Computed values

| crystal | space group | case | functional | remark | result |
|---|---|---|---|---|---|
| gas-phase reaction CrO3 → CrO2 + O | - | - | a collision-limit estimate on r2SCAN-D4//PBE0-D3(BJ) | not checked against measurements | log10 of an upper bound on the high-pressure rate constant in s⁻¹ (200 °C) -35.7; log10 of an upper bound on the high-pressure rate constant in s⁻¹ (300 °C) -26.3; log10 of an upper bound on the high-pressure rate constant in s⁻¹ (400 °C) -19.7 |
| chain-C6(ad) → CCCCC(ad) + C(ad) on the Si termination of TaSi2(10-12) | - | chain-C6: a chain of bare carbon atoms | r2SCAN+rVV10//rev-vdW-DF2 | the same calculation in rev-vdW-DF2 missed its lab check; the surface itself rearranges | activation barrier from the adsorbed reactant 1.98 eV |
| the reaction cyclo[CH2CH2CH2CHCH]* → cyclo[CH2CH2CHCHCH]* + H* on Si-terminated TiSi(210) (axes b < c < a) | - | - | optB88-vdW//rev-vdW-DF2 | not checked against measurements | reaction energy (each species adsorbed separately) 0.50 eV |
| unsupported (-111) nanosheet comprising 6 cationic layers of m-HfO2 (P21/c) | - | bare, doped with 1 La for Hf and 1 interstitial H per 44 Å² cell, dopants in the middle layers | PBEsol on r2SCAN+rVV10 geometries | not checked against measurements | solution energy (taking up hexagonal La2O3 and H2O and giving off monoclinic HfO2) 0.896 eV per La; magnitude of the change on doping in the vacuum-level step 0.58 eV |
| 2H-MoSe2 | - | Ru-on-Mo substitution | r2SCAN+rVV10 | - | Bader charge of the Ru atom (defect charge +2) 0.35 e; Bader charge of the Ru atom (defect charge +1) 0.36 e; Bader charge of the Ru atom (defect charge 0) 0.33 e; Bader charge of the Ru atom (defect charge -1) 0.35 e |
| beta-Ga2O3 | C2/m | P on O's site, charge 0, spin 1/2, on the O site with 3 Ga at a mean 1.91 Å, about Cs symmetry, nucleus: Ga with 6 O at 1.94 to 2.08 Å, 4.51 Å from the atom with the most spin, mean of 2 alike | HSE06 | this charge is never the stable one | quadrupole coupling eQVzz/h of ⁶⁹Ga 11.3 MHz; field-gradient asymmetry η 0.08; net spin on the atom (in its Voronoi cell) 0.003 electrons; net s spin on the atom (in its PAW sphere) 0.001 electrons; net p spin on the atom (in its PAW sphere) 0.002 electrons; net d spin on the atom (in its PAW sphere) 0.001 electrons |
| an isolated pair of neutral Na and Os atoms | - | lowest electronic state found, relative to the separate atoms | scalar-relativistic Hartree-Fock | not checked against measurements | interaction energy (0.6 Å apart) 668.7 eV; interaction energy (0.7 Å apart) 387.8 eV; interaction energy (0.8 Å apart) 240.3 eV |
| gas-phase dipolar dissociation e⁻ + CoF(CO) → CoF⁻ + CO⁺ + e⁻ | - | - | PBE0-D3(BJ)//ωB97X-D3(BJ) | not checked against measurements | thermochemical threshold energy at 0 K 14.54 eV |
| reaction between surface-bound AlI and H that leaves Al and HI adsorbed on the (321) plane of molybdenum | - | - | optB88-vdW//rev-vdW-DF2 | this method puts whole depositions too far uphill | reaction energy (each species adsorbed separately) 2.12 eV |
| H loss from P(O)H2⁺ to give P(O)H⁺ in the gas phase | - | - | ωB97M-V//ωB97X-D3(BJ) | not checked against measurements | dissociation energy at 0 K 3.39 eV |
| RuSi | Pm-3m, No. 221 | random vacancies on the Si sublattice, 11.8 defects per 100 lattice sites, i.e. 24% of the Si sublattice | LDA on PBEsol geometries | - | density of states at the Fermi level 0.69 states/(eV atom) |
| the gas-phase reaction Ni(dmap)2 → Ni(CH3NCH2CH(CH3)O)(dmap) + CH3 | - | dmap: 1-dimethylamino-2-propoxide | rev-vdW-DF2//PBE0-D3(BJ) | not checked against measurements; a ground state's spin is unsure | reaction enthalpy at 298 K 248.9 kJ/mol |